Relaxed structures from a DFT study of these cases:
- the Ni-P pair (Ni on Cu's site and P on Cu's site) in Cu (Fm-3m); 108-site supercell
- Ni on Cu's site in Cu (Fm-3m); 108-site supercell
- P on Cu's site in Cu (Fm-3m); 108-site supercell

They can include metastable forms, forms that only their symmetry keeps from distorting, and reference structures, such as a clean host or a free molecule. Many lattices were held, and may come from another functional. Learned potentials proposed many of the starting structures, and made any amorphous part.

A supercell with Ni in place of Cu and P in place of Cu (106 Cu, 1 Ni and 1 P atoms), relaxed in r2SCAN:
108
Lattice="0 0 10.7158 10.7158 0 0 0 10.7158 0" pbc="T T T"
Cu 3.576 0.009 0
Cu 1.783 1.78 0
Cu 5.382 1.762 0
Cu 8.924 1.798 0
Cu 0.008 3.565 0
Cu 3.578 3.566 0
Cu 7.135 3.568 0
Cu 8.929 5.332 0
Cu 1.786 5.358 0
Cu 5.364 5.361 0
Cu 3.578 7.136 0
Cu 10.712 7.147 0
Cu 7.147 7.156 0
Cu 1.811 8.931 0
Cu 5.346 8.936 0
P 8.832 9.027 0
Ni 7.21 10.65 0
Cu 10.703 10.712 0
Cu 1.779 0.002 1.784
Cu 5.375 -0.001 1.777
Cu 8.933 0.01 1.818
Cu 0.002 1.787 1.791
Cu 3.575 1.785 1.782
Cu 7.145 1.769 1.777
Cu 1.789 3.571 1.784
Cu 5.359 3.569 1.782
Cu 8.927 3.569 1.795
Cu 3.573 5.355 1.784
Cu 7.142 5.364 1.784
Cu 10.714 5.362 1.782
Cu 1.782 7.146 1.782
Cu 5.357 7.142 1.791
Cu 8.928 7.151 1.779
Cu 3.575 8.933 1.795
Cu 7.134 8.927 1.818
Cu 10.709 8.932 1.779
Cu 0.005 0.003 3.576
Cu 3.572 0.004 3.567
Cu 7.138 0.006 3.581
Cu 1.792 1.791 3.572
Cu 5.355 1.789 3.571
Cu 8.929 1.792 3.579
Cu 0.004 3.576 3.572
Cu 3.572 3.572 3.568
Cu 7.14 3.571 3.567
Cu 1.788 5.355 3.57
Cu 5.353 5.352 3.572
Cu 8.93 5.359 3.565
Cu 0.001 7.143 3.564
Cu 3.568 7.14 3.572
Cu 7.141 7.139 3.576
Cu 1.785 8.93 3.565
Cu 5.352 8.931 3.579
Cu 8.935 8.925 3.607
Cu 1.792 0.004 5.358
Cu 5.349 0.006 5.358
Cu 8.931 0.013 5.358
Cu 0.006 1.795 5.358
Cu 3.573 1.791 5.358
Cu 7.138 1.795 5.358
Cu 1.79 3.574 5.358
Cu 5.353 3.571 5.358
Cu 8.93 3.579 5.358
Cu 0.004 5.357 5.358
Cu 3.569 5.354 5.358
Cu 7.14 5.352 5.358
Cu 1.787 7.14 5.358
Cu 5.349 7.138 5.358
Cu 8.933 7.125 5.358
Cu 0.019 8.927 5.358
Cu 3.565 8.93 5.358
Cu 7.131 8.929 5.358
Cu 0.005 0.003 7.14
Cu 3.572 0.004 7.149
Cu 7.138 0.006 7.135
Cu 1.792 1.791 7.144
Cu 5.355 1.789 7.145
Cu 8.929 1.792 7.136
Cu 0.004 3.576 7.144
Cu 3.572 3.572 7.147
Cu 7.14 3.571 7.149
Cu 1.788 5.355 7.146
Cu 5.353 5.352 7.144
Cu 3.568 7.14 7.144
Cu 7.141 7.139 7.14
Cu 5.352 8.931 7.136
Cu 8.935 8.925 7.108
Cu 8.93 5.359 7.15
Cu 0.001 7.143 7.152
Cu 1.785 8.93 7.15
Cu 1.779 0.002 8.931
Cu 5.375 -0.001 8.939
Cu 8.933 0.01 8.898
Cu 0.002 1.787 8.925
Cu 3.575 1.785 8.934
Cu 7.145 1.769 8.939
Cu 1.789 3.571 8.932
Cu 5.359 3.569 8.934
Cu 8.927 3.569 8.921
Cu 3.573 5.355 8.932
Cu 7.142 5.364 8.931
Cu 10.714 5.362 8.934
Cu 1.782 7.146 8.934
Cu 5.357 7.142 8.925
Cu 8.928 7.151 8.937
Cu 3.575 8.933 8.921
Cu 7.134 8.927 8.898
Cu 10.709 8.932 8.937

A supercell with Ni in place of Cu and P in place of Cu (106 Cu, 1 Ni and 1 P atoms), relaxed in r2SCAN:
108
Lattice="0 0 10.7158 10.7158 0 0 0 10.7158 0" pbc="T T T"
P 3.564 0 0
Ni 7.172 0 0
Cu 10.687 0 0
Cu 1.783 1.787 0
Cu 5.366 1.779 0
Cu 8.92 1.79 0
Cu 3.576 3.598 0
Cu 7.143 3.57 0
Cu 10.713 3.569 0
Cu 1.774 5.358 0
Cu 5.372 5.358 0
Cu 8.929 5.358 0
Cu 3.576 7.117 0
Cu 7.143 7.146 0
Cu 10.713 7.147 0
Cu 1.783 8.929 0
Cu 5.366 8.937 0
Cu 8.92 8.926 0
Cu 1.783 0 1.787
Cu 5.366 0 1.779
Cu 8.92 0 1.79
Cu 3.572 1.784 1.784
Cu 7.143 1.78 1.78
Cu 10.715 1.786 1.786
Cu 1.784 3.57 1.787
Cu 5.362 3.569 1.786
Cu 8.929 3.573 1.787
Cu 3.574 5.358 1.798
Cu 7.148 5.358 1.788
Cu 10.712 5.358 1.788
Cu 1.784 7.146 1.787
Cu 5.362 7.147 1.786
Cu 8.929 7.142 1.787
Cu 3.572 8.932 1.784
Cu 7.143 8.936 1.78
Cu 10.715 8.929 1.786
Cu 3.576 0 3.598
Cu 7.143 0 3.57
Cu 10.713 0 3.569
Cu 1.784 1.787 3.57
Cu 5.362 1.786 3.569
Cu 8.929 1.787 3.573
Cu 3.574 3.569 3.569
Cu 7.148 3.572 3.572
Cu 10.713 3.574 3.574
Cu 1.785 5.358 3.574
Cu 5.362 5.358 3.573
Cu 8.93 5.358 3.574
Cu 3.574 7.147 3.569
Cu 7.148 7.144 3.572
Cu 10.713 7.141 3.574
Cu 1.784 8.929 3.57
Cu 5.362 8.93 3.569
Cu 8.929 8.929 3.573
Cu 1.774 0 5.358
Cu 5.372 0 5.358
Cu 8.929 0 5.358
Cu 3.574 1.798 5.358
Cu 7.148 1.788 5.358
Cu 10.712 1.788 5.358
Cu 1.785 3.574 5.358
Cu 5.362 3.573 5.358
Cu 8.93 3.574 5.358
Cu -0.001 5.358 5.358
Cu 3.575 5.358 5.358
Cu 7.147 5.358 5.358
Cu 1.785 7.142 5.358
Cu 5.362 7.143 5.358
Cu 8.93 7.142 5.358
Cu 3.574 8.918 5.358
Cu 7.148 8.928 5.358
Cu 10.712 8.928 5.358
Cu 3.576 0 7.117
Cu 7.143 0 7.146
Cu 10.713 0 7.147
Cu 1.784 1.787 7.146
Cu 5.362 1.786 7.147
Cu 8.929 1.787 7.142
Cu 3.574 3.569 7.147
Cu 7.148 3.572 7.144
Cu 10.713 3.574 7.141
Cu 1.785 5.358 7.142
Cu 5.362 5.358 7.143
Cu 8.93 5.358 7.142
Cu 3.574 7.147 7.147
Cu 7.148 7.144 7.144
Cu 10.713 7.141 7.141
Cu 1.784 8.929 7.146
Cu 5.362 8.93 7.147
Cu 8.929 8.929 7.142
Cu 1.783 0 8.929
Cu 5.366 0 8.937
Cu 8.92 0 8.926
Cu 3.572 1.784 8.932
Cu 7.143 1.78 8.936
Cu 10.715 1.786 8.929
Cu 1.784 3.57 8.929
Cu 5.362 3.569 8.93
Cu 8.929 3.573 8.929
Cu 3.574 5.358 8.918
Cu 7.148 5.358 8.928
Cu 10.712 5.358 8.928
Cu 1.784 7.146 8.929
Cu 5.362 7.147 8.93
Cu 8.929 7.142 8.929
Cu 3.572 8.932 8.932
Cu 7.143 8.936 8.936
Cu 10.715 8.929 8.929

A supercell with Ni in place of Cu and P in place of Cu (106 Cu, 1 Ni and 1 P atoms), relaxed in r2SCAN:
108
Lattice="0 0 10.7158 10.7158 0 0 0 10.7158 0" pbc="T T T"
Cu 1.784 1.784 0.002
Cu 8.919 1.775 0.029
Cu 3.574 3.57 0.003
Cu 7.14 3.572 0
Cu 10.713 3.57 0.003
Cu 1.787 5.359 0.004
Cu 5.354 5.359 0.003
Cu 8.928 5.356 0.002
Cu 3.571 7.143 0.001
Cu 7.138 7.142 0.002
Cu 10.714 7.146 0.003
Cu 1.787 8.926 0.003
Cu 5.359 8.931 0.001
Cu 0 10.712 0
Cu 3.57 10.71 0.002
Ni 7.14 10.712 0.002
Cu 0.01 1.783 1.785
Cu 3.574 1.783 1.785
Cu 7.128 1.775 1.776
Cu 1.79 3.574 1.786
Cu 5.355 3.572 1.785
Cu 8.927 3.582 1.785
Cu 0.002 5.362 1.786
Cu 3.572 5.36 1.786
Cu 7.139 5.361 1.785
Cu 1.788 7.144 1.786
Cu 5.352 7.143 1.784
Cu 8.926 7.146 1.785
Cu 0 8.927 1.785
Cu 3.571 8.924 1.784
Cu 7.136 8.93 1.778
Cu 1.789 10.711 1.785
Cu 5.359 10.708 1.778
Cu 8.919 10.7 1.776
Cu 8.928 1.784 3.537
Cu 1.787 1.787 3.57
Cu 5.361 1.784 3.571
Cu 0.004 3.576 3.569
Cu 3.575 3.575 3.57
Cu 7.143 3.572 3.568
Cu 1.791 5.363 3.57
Cu 5.356 5.362 3.569
Cu 8.931 5.359 3.57
Cu 0.003 7.147 3.57
Cu 3.573 7.144 3.572
Cu 7.141 7.146 3.568
Cu 1.79 8.928 3.569
Cu 5.354 8.926 3.569
Cu 8.928 8.933 3.571
Cu 0 10.715 3.568
Cu 3.574 10.713 3.568
Cu 7.14 10.712 3.57
Cu 3.575 1.788 5.345
Cu 8.931 7.147 5.345
Cu 1.784 0.002 5.357
Cu 8.93 0.002 5.352
Cu 0.003 1.789 5.351
Cu 7.145 1.786 5.352
Cu 1.787 3.576 5.356
Cu 5.365 3.574 5.356
Cu 8.933 3.575 5.351
Cu 0.004 5.359 5.356
Cu 3.576 5.361 5.358
Cu 7.146 5.356 5.357
Cu 1.789 7.148 5.358
Cu 5.358 7.145 5.358
Cu 0.002 8.937 5.356
Cu 3.573 8.93 5.358
Cu 7.143 8.934 5.357
Cu 5.362 10.715 5.357
Cu 7.146 0.002 7.145
Cu 10.711 0.006 7.147
Cu 1.816 1.789 7.144
Cu 5.332 1.786 7.145
P 8.932 1.788 7.137
Cu 0.001 3.573 7.145
Cu 3.575 3.585 7.145
Cu 7.15 3.567 7.147
Cu 1.785 5.357 7.146
Cu 5.364 5.356 7.146
Cu 8.933 5.387 7.144
Cu 0.013 7.147 7.145
Cu 3.573 7.145 7.146
Cu 7.134 7.146 7.146
Cu 1.784 8.936 7.146
Cu 5.361 8.933 7.145
Cu 8.93 8.904 7.145
Cu 3.574 10.706 7.146
Cu 1.782 0 8.933
Cu 8.921 0.001 8.941
Cu -0.001 1.786 8.936
Cu 3.573 1.785 8.943
Cu 7.144 1.777 8.941
Cu 1.784 3.572 8.934
Cu 5.362 3.571 8.933
Cu 8.93 3.571 8.936
Cu 0 5.356 8.934
Cu 3.573 5.359 8.932
Cu 7.144 5.354 8.933
Cu 1.787 7.144 8.932
Cu 5.356 7.143 8.933
Cu 8.929 7.145 8.943
Cu 3.571 8.928 8.933
Cu 7.142 8.938 8.938
Cu 10.715 8.934 8.933
Cu 5.366 10.714 8.938
Cu 5.364 1.776 10.715
Cu 8.92 8.936 10.715
